formula & system & theory & remark & minimum energy thermochemically required for the reaction at 0 K [eV] \\
\hline
gas-phase dissociative ionization e⁻ + Mo(PhEt)(CO)3 → Mo(PhEt)(CO)2 + CO⁺ + 2 e⁻ & PhEt: ethylbenzene & r2SCAN-D4//ωB97X-D3(BJ) & not checked against measurements & 16.33 \\
gas-phase dissociative electron attachment e⁻ + MoCp(CO)3 → Mo(CO)3⁻ + Cp & - & r2SCAN-D4//ωB97X-D3(BJ) & not checked against measurements & 2.34 \\
e + GaF3 → F + GaF2+ + 2e (dissociative ionization, gas phase) & - & B2GP-PLYP-D3(BJ)//ωB97X-D3(BJ) & not checked against measurements & 14.37 \\
electron-impact dissociative attachment of HNO gas forming NO and H⁻ & - & B2GP-PLYP-D3(BJ)//ωB97X-D3(BJ) & not checked against measurements & 1.33 \\
gas-phase dissociative ionization e⁻ + SnH(OMe) → Sn(OMe)⁺ + H + 2 e⁻ & - & B2GP-PLYP-D3(BJ)//ωB97X-D3(BJ) & not checked against measurements & 8.92 \\
gas-phase dissociative ionization e⁻ + PH2Me → PHMe + H⁺ + 2 e⁻ & - & ωB97M-V//ωB97X-D3(BJ) & not checked against measurements & 16.89 \\
gas-phase dissociative electron attachment e⁻ + HfEtCl → HfEt⁻ + Cl & - & CCSD(T)//ωB97X-D3(BJ) & not checked against measurements; the spin-orbit correction may lower a closed shell slightly too much & 5.19 \\
electron-induced cleavage of a free Mo(C6H6)(CO)3 molecule into neutral Mo(CO)3, the C6H6⁺ fragment ion and 2 outgoing electrons & - & PBE0-D3(BJ)//ωB97X-D3(BJ) & not checked against measurements & 11.62 \\